DFT results

Fe5 adsorbed on single-layer 1T-PtSe<sub>2</sub>, minimum-energy surface-parallel geometry by r²SCAN+rVV10 (remark: the flat form isn't level) => shortest Fe-Fe bond length in the cluster 2.32 Å, closest contact with a surface Se atom 2.39 Å, cluster net charge from Bader analysis 1.64 e, Σm_Hirshfeld over the cluster atoms (spin only) 16.1 μ_B, cluster–support adhesion energy, E<sub>adh</sub> (gas-phase cluster fixed in the adsorbed geometry as reference, positive for binding) 5.19 eV
a 4-atom Fe cluster on monolayer MoTe2, lowest heaped or upright form by r²SCAN+rVV10 => shortest Fe-Fe bond length in the cluster 2.27 Å, closest contact with a surface Te atom 2.53 Å, cluster net charge from Bader analysis 0.59 e, Σm_Hirshfeld over the cluster atoms (spin only) 11.7 μ_B, cluster–support adhesion energy, E<sub>adh</sub> (gas-phase cluster fixed in the adsorbed geometry as reference, positive for binding) 2.43 eV
adsorbed iron cluster of 3 atoms on clean InP(110), lowest-energy isomer located, incl. any surface reaction by r²SCAN+rVV10 (remark: an atom lies within the surface; it reacts with the surface, and a lower structure may well be missing) => shortest Fe-Fe bond length in the cluster 2.62 Å, closest contact with a surface P atom 2.27 Å, cluster net charge from Bader analysis 1.85 e, Σm_Hirshfeld over the cluster atoms (spin only) 3.0 μ_B, cluster–support adhesion energy, E<sub>adh</sub> (gas-phase cluster fixed in the adsorbed geometry as reference, positive for binding) 9.10 eV
Fe_5 on a bare (110)-oriented rutile TiO<sub>2</sub> substrate, lowest-energy 3D or upright configuration by r²SCAN+rVV10 (remark: depends on the slab's thickness) => shortest Fe-Fe bond length in the cluster 2.38 Å, closest contact with a surface O atom 1.98 Å, cluster net charge from Bader analysis 2.46 e, Σm_Hirshfeld over the cluster atoms (spin only) 16.1 μ_B, cluster–support adhesion energy, E<sub>adh</sub> (gas-phase cluster fixed in the adsorbed geometry as reference, positive for binding) 8.39 eV